Computed values

gas-phase dissociation BMeF → BF + CH3 by r2SCAN-D4//ωB97X-D3(BJ) (remark: not checked against measurements) -> bond dissociation energy at 0 K 2.36 eV
SiO₂/Si(111) interface, O atom (bonded to 2 Si at 1.60 to 1.75 Å with an angle of 116°; 2.3 Å from the defect's centre; 1.0 Å into the amorphous SiO2 from the interface) at interstitial H (charge -1; 0.6 Å into the amorphous SiO2 from the interface) in a stack by r2SCAN ΔSCF on HSE06 geometries (remark: atoms' shifts narrowly missed their lab check; one small model of the interface) -> O 1s BE shift vs. the same atom without the defect -1.51 eV
the (30-34)[1-210] symmetric tilt grain boundary in hcp Ti by DFT (r2SCAN) (remark: not checked against measurements) -> W_sep (perfect crystal, cleaved on the boundary planes) 3.93 J/m²
hexagonal TaSi₂ (tantalum silicide) (P6₂22, no. 180), zirconium on the tantalum sublattice at the (0001) stacking fault, fault vector 1/6[21̄1̄0] by DFT (r2SCAN) -> Bader charge on Zr at the site closest to the fault plane 1.33 e, d_min(Zr–X) at the site nearest the fault plane, X = any neighboring atom 2.674 Å, Bader charge of Zr far from the fault 1.32 e, dNN(Zr) far from the fault 2.641 Å, relaxation volume at a bulk-like site far from the fault plane 5.5 Å3
clean (100) surface of TiN, Mo atom (bonded to 6 F, and to N of the surface) of intact adsorbed MoF6, adsorption density 0.86 nm⁻² by RPBE ΔSCF on r2SCAN+rVV10 geometries (remark: its lab check passed, but had no case like this; its calibration, in a metal, may not carry over; less sure for a transition metal in a compound) -> binding energy of the Mo 3d5/2 photoemission line (zero at the Fermi level, calibrated using one measured line) 230.05 eV
gaseous Co(SiCl3)(CO)2, name: dicarbonyl(trichlorosilyl)cobalt by binary-encounter-Bethe (BEB) theory on Hartree-Fock orbitals with an ωB97M-V threshold (remark: not checked against measurements; its ionization threshold is unsure; Hartree-Fock's electronic state may differ from DFT's; a ground state's spin is unsure) -> electron-impact total ionization cross section (TICS) at 70 eV 18.5 Å², electron-impact total ionization cross section (TICS) at 100 eV 18.6 Å², electron-impact total ionization cross section (TICS) at 200 eV 15.6 Å², electron-impact total ionization cross section (TICS) at 500 eV 9.64 Å², electron-impact total ionization cross section (TICS) at 1000 eV 5.99 Å²
hydroxylated monoclinic HfO2(001), with 7.6 bridging OH per nm², after replacing 3.8 OH per nm² by Br, 1.05 nm² cell by rev-vdW-DF2//r2SCAN+rVV10 -> vacuum potential energy step change from the unmodified surface, relative to the deep-slab potential 1.00 eV
cubic NiAl intermetallic (Pm3̄m, no. 221), aluminum self-interstitial by LAK + defect scattering theory (remark: not checked against measurements; a host atom left its site as it relaxed; may depend on the cell's size) -> residual resistivity increase per at.% of defects, dilute limit 12.2 μΩ cm per at.%
V_O near the a-SiO₂/a-InGaZnO₄ interface, model 2, 5.4 Å into the amorphous SiO2 from interface 1, total charge 0, reaction: Si-Si + HCl → Si-Cl + H-Si by HSE06 + transition-state theory with a kT/h prefactor (remark: one path at one site in one model; may include a change elsewhere in the stack; not checked against measurements) -> common logarithm of the forward rate coefficient in s⁻¹, with zero-point correction, at 125 °C -8.8, common logarithm of the forward rate coefficient in s⁻¹, with zero-point correction, at 400 °C 0.3, log10 of the ZPE-corrected reverse rate constant in s⁻¹ at 125 °C -4.8, log10 of the ZPE-corrected reverse rate constant in s⁻¹ at 400 °C 2.7
alpha-quartz SiO2 (P3221), Ba on Si's site by DFT (r2SCAN) (remark: the spin is unsure) -> N_unpaired (q = +1) 1, N_unpaired (q = -1) 1
CH₃OH(ads) → CH₂OH(ads) + H(ads) on Mo(110) at a PhEt precoverage of 1.7 nm⁻², 1.75 nm² cell, PhEt: ethylbenzene by RPBE//rev-vdW-DF2 (remark: the search may have missed a lower arrangement of the layer; the reactant is unbound in this method, so this means little) -> activation energy from the adsorbed reactant 0.87 eV
hexagonal GaN, platinum interstitial, total spin moment of 0 μB in the +2 charge state and 1 μB in the +1 charge state by HISS (remark: such barriers missed their lab check, and real ones can be far lower) -> classical hole capture barrier at charge +1 from the configuration coordinate diagram 0.01 eV, Marcus activation energy for hole capture by the defect in charge state +1 0.00 eV